Hf4CN(100) surface in #65, thickness t = 11.4 Å / GGA-PBE / D(E) averaged from about 0.2 eV below to about 0.2 eV above EF 0.677 states/eV per atom
NbSSe in P63mc, sheet, 4 layers / GGA-PBE / D(E) averaged from about 0.2 eV below to about 0.2 eV above EF 0.902 states/eV per atom